According to HSE06 on r2SCAN geometries, a Ga atom (bonded to 5 O at 1.89 to 1.99 Å) in amorphous 2:3:1 indium-gallium-zinc oxide (undefected host, quenched structure no. 3) (remark: such values missed their lab check; a learned potential made the glass) has a gallium-71 quadrupolar coupling C_Q of 23.7 MHz. At the RPBE level, an isolated Cr adatom at the A step of stepped Rh(111) (square microfacet) (remark: the same calculation in r2SCAN+rVV10 missed its lab check on barriers) shows a terrace migration energy for hopping, upper terrace of 0.117 eV, an E$_{a}$ for hopping along the step foot of 0.439 eV, a step-descent barrier by hopping, from the upper step edge of 0.425 eV, an E$_{ES}$ (hopping), descent saddle relative to terrace saddle of 0.454 eV, an energy barrier for an adatom at the upper step edge to descend by exchange with a step-edge atom of 0.377 eV and an Ehrlich–Schwoebel barrier for exchange (step-descent saddle energy minus terrace saddle energy) of 0.406 eV. According to r2SCAN ΔSCF, Bi on Ge's site next to interstitial F in diamond-cubic Ge (Fd-3m) (at the measured lattice, charge 0, atom: Ge with 1 F at 1.94 Å, 3 Ge at 2.45 Å and 1 Bi at 2.80 Å, 1.9 Å from the defect) (remark: such values missed their lab check; one k-point can split like atoms by about 0.3 eV) has a Ge 2p core-electron binding energy shift (ΔCEBE) relative to the pristine lattice of 0.23 eV, an initial-state term of ΔE$_{B}$(Ge 2p) (defective minus perfect crystal) of 0.10 eV and a final-state contribution to the Ge 2p core-level shift relative to the perfect crystal of 0.13 eV. At the r2SCAN+rVV10 level, the band of the bend of OH bonded to Si (mixed with the Si-O stretch of OH bonded to Si; motion of the slab's own bonds; 2 modes per cell) at the reacting site before the step O-H* + SiMe3(NMe2) → O-SiMe3* + HNMe2 on α-cristobalite SiO$_{2}$(101) surface with 4.9 single silanol groups per nm² (1.6 nm² supercell) shows a relative weight of the specified vibration in the band of 60 %.